Calculations on Pm-3m YPt3(111) on R-3m Bi2Te2Se(0001) with r2SCAN+rVV10 (remark: this method failed a lab check: work of separation) yield a work of separation per unit area of 1.21 J m⁻².